First-principles data

the β-Ga<sub>2</sub>O<sub>3</sub>/β-Ga<sub>0.5</sub>Al<sub>1.5</sub>O<sub>3</sub> heterojunction, strained to β-Al<sub>0.5</sub>Ga<sub>1.5</sub>O<sub>3</sub> (010) was studied in a dielectric-dependent hybrid + SOC (remark: this method failed a lab check: barrier for holes), where its valence band offset of β-Ga2O3 with respect to β-Ga0.5Al1.5O3 equals 0.135 eV.
Within HSE06 + SOC, the Ga0.8125Al0.1875N/In0.125Al0.75Ga0.125N heterojunction, strained to Ga0.8125Al0.1875N (0001) (remark: this method failed a lab check: barrier for holes) is found to have a valence band offset of Ga0.8125Al0.1875N with respect to In0.125Al0.75Ga0.125N of 0.221 eV.
Within a dielectric-dependent hybrid + SOC, β-Al0.5In0.25Ga1.25O3/β-Al0.5Ga1.5O3 on β-Ga2O3(−201) (remark: this method failed a lab check: barrier for holes) is found to have a valence band offset of β-Al<sub>0.5</sub>In<sub>0.25</sub>Ga<sub>1.25</sub>O<sub>3</sub> with respect to β-Al<sub>0.5</sub>Ga<sub>1.5</sub>O<sub>3</sub> of 0.164 eV.
K0.5Ag0.5NbO3/CaSnO3 on SrTiO3(001) was studied in a dielectric-dependent hybrid + SOC, where its valence band offset of K<sub>0.5</sub>Ag<sub>0.5</sub>NbO<sub>3</sub> with respect to CaSnO<sub>3</sub> equals 1.23 eV, its calculated band gap E<sub>g</sub> of K<sub>0.5</sub>Ag<sub>0.5</sub>NbO<sub>3</sub> equals 2.59 eV and its calculated band gap E<sub>g</sub> of CaSnO<sub>3</sub> equals 5.19 eV.